1. SiO2-on-Si(001) system compressed by 1.5% along both in-plane axes, Si atom (bonded to 3 Si at 2.31 to 2.37 Å; 0.0 Å from the defect's centre; 0.7 Å into the Si from the interface) at a Si dangling bond (backed by three Si, a centre of the Pb family) (charge -1; 0.7 Å into the Si from the interface) in a stack: r2SCAN ΔSCF on HSE06 geometries (remark: atoms' shifts narrowly missed their lab check; one small model of the interface; the frozen core made Si's shifts 12% too large in test molecules) ΔBE(Si 2p) vs. the interior mean of defect-free Si -1.44 eV
2. diamond cubic silicon [Fd-3m], (Zn_Si + F_i) complex, charge -1, atom: Si with 3 Si at 2.31 to 2.34 Å, 1 Zn at 2.33 Å and 1 F at 2.94 Å, 2.3 Å from the defect: HSE06 ΔSCF on r2SCAN geometries (remark: such values missed their lab check; one k-point can split like atoms by about 0.3 eV; the frozen core may make Si's shifts 10 to 20% too large) EB(Si 2p) − EB(Si 2p, perfect crystal) -1.14 eV
3. SiO2 on (11-20) 4H-SiC, Si atom (bonded to 2 O at 1.61 to 1.65 Å and 2 C at 1.89 to 2.10 Å; 1.4 Å from the defect's centre; 0.5 Å into the amorphous SiO2 from the interface) at an O vacancy (charge 0; 0.6 Å into the amorphous SiO2 from the interface) in a stack: r2SCAN ΔSCF on HSE06 geometries (remark: atoms' shifts narrowly missed their lab check; one small model of the interface; the frozen core made Si's shifts 12% too large in test molecules; includes this model's interface dipole) Si 2p binding energy shift with respect to the average in the interior of defect-free 4H-SiC 1.71 eV